Task: estimate the r²SCAN+rVV10 result for DyH2(111) (Fm-3m) on a ThIr5(0001) (P6/mmm) substrate.
Answer: interface separation energy 3.73 J/m², smallest cross-interface atomic separation 1.69 Å and contact potential difference Φ(DyH2) − Φ(ThIr5) -2.33 eV